Computed values

bismuth monobromide (C2/m); rev-vdW-DF2; atomic volume: 35 Å³/atom